* LaNiGe2Sn (#107), on the lattice of LaPtGe2Sn: LDA D(E) averaged from about 0.2 eV below to about 0.2 eV above E_F 0.292 states/eV per atom
* Au3Nb3Ti3Mn2Zr (#35): PBEsol net magnetization 0.3 μB/atom
* cubic MgRbCl3, -0.5% biaxial strain in the (110) plane: HSE06 wavenumber of the lowest-lying optical phonon at the Brillouin zone centre (negative if imaginary) 67.19 cm⁻¹
* TiNb2Al (P42/mmc): PBEsol+DMFT maximum long-time d-shell magnetic moment in the paramagnetic phase 0.269 Bohr magnetons, maximum equal-time d-shell moment 1.751 Bohr magnetons, quasi-particle mass in units of the bare band mass 1.183
* WTiSi4 (P4/nmm): HSE03 D(E) averaged from about 0.4 eV below to about 0.4 eV above E_F 0.295 states/eV per atom
* Ta2VB2 (#127): r²SCAN-L formation enthalpy -0.8 eV per atom
* Ag2CuC3N3S3 (#8): r2SCAN (remark: without LO-TO splitting) highest Γ-point phonon frequency 2203 cm⁻¹
* CoHf2 (#164): optB88-vdW formation enthalpy -0.1 eV per atom